DFT results

DFT (PBE) run on LiFe2Be3 in P6_3/mmc, #194 finished: magnetic moment = 0.64 μB per atom
r2SCAN meta-GGA run on K2HfS3 in Pnma, #62 finished: magnetic moment = 0.00 μB per atom